DFT results

compound; symmetry; system; theory; remark; electron affinity [eV]; measured
AgCuGa2O4; P-6m2; (11-20) surface, ending in AgCuGa2O4 over AgCuGa2O4, from the bulk band edges; HSE; -; 3.6; -
MnO6Sr2Zr; Fm-3m, No. 225; (311) slab, outermost layer 2 O (out of SrO3), subsurface Zr, from the bulk band edges; HSE; -; 3.8; -
HfZrO4 (hafnium zirconate); I41md, No. 109; (103) slab, outermost layer 2 O, subsurface 2 Hf (out of Hf3Zr), 2 O, 2 O and 2 O, from the bulk band edges; HSE; -; 3.1; -
BaCu2O2; I41/amd, No. 141; (001) slab, outermost layer half a layer of Ba, subsurface O, from the bulk band edges; r²SCAN; -; 1.6; -
Pb3SnTe4; P4/mmm, No. 123; (001) slab, outermost layer PbTe, subsurface PbTe and PbTe, from the bulk band edges; HSE; -; 3.6; -
Br4KTl; Pnna, No. 52; (010) slab, outermost layer half a layer of K, subsurface Br, from the bulk band edges; HSE; -; 4.0; -
FeMnO6Si2; C2/c, No. 15; (010) slab, outermost layer half a layer of Fe, subsurface 2 O, from the bulk band edges; HSE; -; 2.4; -
KGaCr2O8; C2/m; (100) surface, ending in O over O and Cr, from the bulk band edges; HSE; -; 5.8; -
MnNa2O8S2; C2/c, No. 15; (111) slab, outermost layer Na, subsurface O, from the bulk band edges; r2SCAN+U; -; 0.5; -
AgGaGeSe4; I-4, No. 82; (110) slab, outermost layer AgGaSe2, subsurface Se, from the bulk band edges; HSE; -; 4.6; -
C14H14CoN2O8; P-1; (001) surface, ending in half a plane of O over H and Co, from the bulk band edges; HSE; -; 3.5; -
MgZrF6 (magnesium fluorozirconate); Fm-3m, No. 225; (100) slab, outermost layer half a layer of F, subsurface MgZrF4, from the bulk band edges; HSE; -; 2.7; -
Ba(ClO4)2·3H2O; P63/m; (10-12) surface, ending in O (out of OH2) over OH (out of ClO3H), ClO2 (out of ClO3H), O, 2 O, 2 H (out of OH2) and Cl, from the bulk band edges; HSE; -; 1.7; -
ZnTe (zinc telluride); P6422, No. 181; (10-12) slab, outermost layer ZnTe, subsurface ZnTe and ZnTe, from the bulk band edges; r2SCAN+rVV10; -; 4.3; ZnTe (zincblende, F-43m): electron affinity 3.53 eV
BaBi2O6; P-31m, No. 162; (10-10) slab, outermost layer half a layer of BaO2, subsurface Bi, from the bulk band edges; HSE; -; 4.7; -
rock-salt NaCl; Fm-3m; (210) surface, ending in half a plane of NaCl over NaCl, from the bulk band edges; r²SCAN; -; 1.1; NaCl (Fm-3m): electron affinity 0.5 eV
In2SeTe3Zn; P1, No. 1; (001) slab, outermost layer half a layer of In, subsurface Te, from the bulk band edges; HSE; -; 4.0; -
O3RhSc; P21/c, No. 14; (10-1) slab, outermost layer half a layer of O, subsurface Sc, from the bulk band edges; HSE; -; 2.8; -
Ti2Ni2GaSb; I-42d; (001) surface, ending in 2 Ni over Ti, from the bulk band edges; r²SCAN; -; 3.9; -
LaInO3 (lanthanum indium oxide); P63/mmc, No. 194; (10-10) slab, outermost layer InO2, subsurface La2O2, from the bulk band edges; HSE; -; 2.9; -
B4Dy4F2O11; C2/c, No. 15; (100) slab, outermost layer O, subsurface Dy, from the bulk band edges; r²SCAN; 4f levels left out; 0.6; -
BaH3NaPd; P63/mmc, No. 194; (10-11) slab, outermost layer half a layer of Na, subsurface BaH, from the bulk band edges; HSE; -; 0.6; -
Sr2Nb2O7; Cmc21; (150) surface, ending in SrO2 over Nb, from the bulk band edges; HSE; -; 3.1; -
Ag2AlBS4; I-4; (110) surface, ending in S over AgAl, from the bulk band edges; r²SCAN; -; 3.5; -